Computed values

| Formula | System | Functional | Remark | Shortest Si–O separation, defect charge +4 [Å] | off-centre displacement of the Si atom at charge +4 [Å] | Shortest Si–O separation, defect charge +3 [Å] | off-centre displacement of the Si atom at charge +3 [Å] | Shortest Si–O separation, defect charge +2 [Å] | off-centre displacement of the Si atom at charge +2 [Å] |
|---|---|---|---|---|---|---|---|---|---|
| α-quartz germanium dioxide | Si(O) center | DD-RSH-CAM | this charge state isn't settled | 1.57 | 1.61 | 1.58 | 1.52 | 1.56 | 2.33 |